Simulation summary

According to HSE06 hybrid DFT, an N vacancy with added 2 H near the interface of Al2SiO5 on GaN(0001) (1.5 Å into the GaN from interface 1, the Ga face, (0001), of GaN against Al2SiO5) (remark: one site in one model; the defect moves or rebonds away from this site; includes a wider rearrangement of the stack; not checked against measurements) has a passivation energy referenced to molecular H2 (negative = exothermic, EF at mid-gap of GaN) of 1.19 eV.